DFT results

Q: What does SCAN give for YbAg2Si2 (I4/mmm)?
A: The density of states within about 0.4 eV of the Fermi level is 0.281 states/eV per atom.

Q: What does HSEsol give for the CoTi2Si2(100) surface (P4/mbm) (11.8 Å thick)?
A: The computed band gap is 0.00 eV.